Simulation summary

1. Sc4SiSe3 in I4/mmm, neutral Si-on-Se antisite defect (site 2 of 2), supercell size: 32 atoms: GGA-PBEsol electronic DOS in a window of about ±0.4 eV centered on the Fermi energy 0.341 states/eV per atom